{"formula": "GeS", "sg": "Amm2", "case": "neutral Ge-on-S antisite (4-fold site), 24-atom cell", "xc": "hybrid DFT (HSE06)", "density of electronic states g(E) within roughly 0.4 eV on either side of the Fermi level [states/eV per atom]": 0.154}
{"formula": "Ba-Mg-Ag compound Ba₂Mg₃Ag", "sg": "R3̄m, no. 166", "case": "Cs dopant on a Ba site, 1 out of 8", "xc": "hybrid DFT (HSE06)", "density of electronic states g(E) within roughly 0.4 eV on either side of the Fermi level [states/eV per atom]": 0.722}
{"formula": "cobalt nickel phosphide (Co₃NiP₄)", "sg": "Pm, no. 6", "case": "Au dopant on a Co site (site 1 of 3), 1 out of 12", "xc": "DFT (r2SCAN)", "density of electronic states g(E) within roughly 0.4 eV on either side of the Fermi level [states/eV per atom]": 0.519}
{"formula": "Pt2Se3Te", "sg": "Pm", "case": "Bi substituting for Te, 1 in 4", "xc": "DFT (LDA)", "density of electronic states g(E) within roughly 0.4 eV on either side of the Fermi level [states/eV per atom]": 0.304}
{"formula": "MgCu2O4", "sg": "Imma", "xc": "DFT (r2SCAN)", "density of electronic states g(E) within roughly 0.4 eV on either side of the Fermi level [states/eV per atom]": 0.526, "spin polarisation of the electronic states near the Fermi level [%]": -50.31, "highest spin magnetic moment among all atomic sites [Bohr magnetons]": 0.583}
{"formula": "Chevrel-phase SrMo₆Se₈", "case": "P dopant on a Se site (3-fold site), 1 out of 16", "xc": "optPBE-vdW", "density of electronic states g(E) within roughly 0.4 eV on either side of the Fermi level [states/eV per atom]": 0.420}
{"formula": "Fe-Co compound Fe₅Co₇", "sg": "P3m1, no. 156", "case": "Ru dopant on a Fe site (site 5 of 5), 20% Ru doping", "xc": "GAM", "density of electronic states g(E) within roughly 0.4 eV on either side of the Fermi level [states/eV per atom]": 1.117, "spin polarisation of the electronic states near the Fermi level [%]": -62.42, "total spin magnetic moment of the cell [Bohr magnetons]": 22.4, "highest spin magnetic moment among all atomic sites [Bohr magnetons]": 2.713}
{"formula": "NbIr", "sg": "P4/mmm", "case": "Al substituting for Nb, 25% Al", "xc": "optB88-vdW", "density of electronic states g(E) within roughly 0.4 eV on either side of the Fermi level [states/eV per atom]": 0.707}
{"formula": "Y-Ru-Au compound Y₅Ru₂Au", "sg": "Fmmm, no. 69", "case": "Pd dopant on an Au site, 1 out of 4", "xc": "DFT (PBEsol)", "density of electronic states g(E) within roughly 0.4 eV on either side of the Fermi level [states/eV per atom]": 0.796}
{"formula": "Ru2IrSi3", "sg": "P4/mmm", "xc": "hybrid DFT (HSE06)", "density of electronic states g(E) within roughly 0.4 eV on either side of the Fermi level [states/eV per atom]": 0.352}
{"formula": "Ru-Co-Cu compound Ru₂Co₅Cu₅", "sg": "P3m1, no. 156", "case": "Ni dopant on a Cu site (site 3 of 5), 6.67% Ni doping", "xc": "DFT (PBEsol)", "density of electronic states g(E) within roughly 0.4 eV on either side of the Fermi level [states/eV per atom]": 0.901, "spin polarisation of the electronic states near the Fermi level [%]": -19.20, "total spin magnetic moment of the cell [Bohr magnetons]": 20.79, "highest spin magnetic moment among all atomic sites [Bohr magnetons]": 1.677}
{"formula": "La₃Ni₃Au₃Sn₅Sb", "sg": "P1, no. 1", "case": "closely spaced dopants", "xc": "DFT (PBEsol)", "density of electronic states g(E) within roughly 0.4 eV on either side of the Fermi level [states/eV per atom]": 0.413}